crystal; theory; remark; result
dissociation of MoO(N(CH3)2)* into Mo(N(CH3)2)* and O* on the Mo(321) surface; rev-vdW-DF2; this method missed its lab check; activation energy (Ea) relative to the adsorbed reactant state 0.61 eV
Cl–H bond cleavage in adsorbed HCl, leaving Cl* and H*, on NiSi2(111) with Si termination; optB88-vdW//rev-vdW-DF2; the same calculation in rev-vdW-DF2 missed its lab check; "activation energy (Ea) relative to the adsorbed reactant state 0.25 eV; ETS − E(gas-phase reactant) 0.03 eV"